Computed values

Formula & Space group & System & Functional & Remark & Result \\
\hline
PtNiSi$_{2}$ & - & (010)-oriented film, about 12 Å thick (on the ordered crystal's own axes) & DFT-PBEsol & - & density of states within about 0.2 eV of the Fermi level 0.488 states/eV per atom \\
ScAg & - & (110)-oriented film, about 10 Å thick, with Zn for the outermost Sc & rev-vdW-DF2 & - & density of states within about 0.2 eV of the Fermi level 0.545 states/eV per atom \\
AuCuSn2 & Pnnm & (001) surface, 8.7 Å film & DFT-PBE & - & density of states within about 0.2 eV of the Fermi level 0.376 states/eV per atom \\
D019 Ti$_{3}$Sn & #194 & - & DFT-PBE & - & density of states within about 0.2 eV of the Fermi level 1.032 states/eV per atom \\
NiIn2 & I4/mcm & (100) surface, 9.5 Å film & DFT-PBE & doubtful & density of states within about 0.2 eV of the Fermi level 0.460 states/eV per atom \\
HfPdBi & #107 & - & DFT-PBE & - & density of states within about 0.2 eV of the Fermi level 0.483 states/eV per atom; mean Fermi velocity 5.310 10⁵ m/s; shear modulus (Hill average) 24.95 GPa; Young's modulus (Hill average) 68.18 GPa; elastic constant C11 138.4 GPa; elastic constant C12 70.37 GPa \\
L12 Fe$_{3}$Ge & - & (111) face, 4.2 Å film & DFT-r2SCAN & - & density of states within about 0.2 eV of the Fermi level 1.177 states/eV per atom; spin polarisation near the Fermi level -56.33 %; largest spin moment on one atom 2.849 μB \\
TaMoSe$_{4}$ & #12 & two-dimensional crystal, 1 layer & r2SCAN+rVV10 & - & density of states within about 0.2 eV of the Fermi level 0.557 states/eV per atom \\
Ta$_{2}$W & #123 & (110) face, 4.6 Å film & r2SCAN+rVV10 & - & density of states within about 0.2 eV of the Fermi level 1.056 states/eV per atom \\
TiAl$_{2}$ & - & (001)-oriented film, about 12 Å thick & PW91 & - & density of states within about 0.2 eV of the Fermi level 0.459 states/eV per atom \\
AuIn4 & C2/m & (100) surface, 12.3 Å film & r2SCAN+rVV10 & - & density of states within about 0.2 eV of the Fermi level 0.441 states/eV per atom \\
Cd$_{2}$NF & #166 & (11$\bar{2}$0) face, 6.9 Å film & DFT-PBEsol & doubtful & density of states within about 0.2 eV of the Fermi level 0.185 states/eV per atom \\